Computed values

crystal, symmetry, case, functional, remark, result
"borophosphosilicate glass (Si28B6P4O75, B:P:Si = 3:2:14)", -, "reaction P-O + HF → P-F + H-O of one molecule with one P-O bond, mean value for 3 representative bonds", r2SCAN on r2SCAN+rVV10 geometries, "barely checked against measurements; the glass is a bond-switching model; probably about 0.2 eV too low, to judge by coupled cluster on molecules; the H passes by way of another atom; at some sites a higher saddle may lie on the way", transition-state energy (relative to the free gas and the empty glass) 0.99 eV; activation barrier (from the molecule's lowest state beside the bond) 1.45 eV
HfZrO4, "Pc, #7", "H–H defect pair (H_i–H_i), polar orthorhombic phase, Hf and Zr in alternate (001) planes, charge -1, spin 1/2, about C1 symmetry, nucleus: H with 1 H at 0.82 Å, 2 Zr at 2.10 to 2.53 Å and 1 Hf at 2.31 Å, part of the defect, 2.1 Å from the atom with the most spin", PBEsol on HSE06 geometries, this charge is never the stable one, isotropic ¹H hyperfine coupling a 140 MHz; axial ¹H hyperfine coupling b (A∥ = a + 2b) 8.12 MHz; net spin on the atom (in its Voronoi cell) 0.144 electrons
Si, -, "substitutional Cl impurity (ClSi), charge +2, spin 1/2, about C2v symmetry, nucleus: Si with 4 Si at 2.35 to 2.36 Å, 3.89 Å from the atom with the most spin, mean of 2 alike", hybrid DFT (HSE06), -, net spin on the atom (in its Voronoi cell) 0.006 electrons; net s spin on the atom (in its PAW sphere) 0.001 electrons; net p spin on the atom (in its PAW sphere) 0.001 electrons
"Hf0.5Zr0.5O2:(Al,Ta) in the polar Pca2₁ phase, on 6.25% and 6.25% of cation sites respectively", -, "(001) layer biaxially strained by -2%, one Hf14Zr14Al2Ta2O64 quasirandom cell, no configurational averaging", DFT (PBEsol), not checked against measurements, lattice constant a 5.138 Å; lattice constant b 4.896 Å; lattice constant c 5.100 Å
Mo(PF2)2(PF3)(a) → Mo(PF2)(PF3)(a) + PF2(a) on the molybdenum (110) surface, -, -, RPBE//rev-vdW-DF2, a ligand is bound by another atom than usual; further bonds break past the saddle, activation barrier from the adsorbed reactant 0.60 eV
"SiO2(101) (α-cristobalite, 4.9 single silanols/nm²)", -, "band of the umbrella of CH3 bonded to N (mixed with the antisymmetric deformation of CH3 bonded to Si; 2 modes per cell) at the reacting site after the step O-H* + SiMe2(NMe2)2 → O-SiMe2(NMe2)* + HNMe2, in-plane cell area of 1.6 nm²", rev-vdW-DF2, such values missed their lab check in r2SCAN+rVV10; the product may have lower forms, harmonic wavenumber (intensity-weighted mean) 1415 cm-1
gaseous GaMeI2, -, name: diiodo(methyl)gallium, CCSD(T)//ωB97X-D3(BJ), "not checked against measurements; probably a little low, as the bonds to iodine come out too short", vertical electron affinity 0.11 eV; anion vertical detachment energy 2.39 eV
RhSi, P213, Si on Rh's site paired with one Rh vacancy, DFT (r2SCAN), not checked against measurements; a lower path may exist, migration volume 6.0 Å³; Vineyard attempt frequency 20 THz; magnitude of the saddle's imaginary frequency 1.4 THz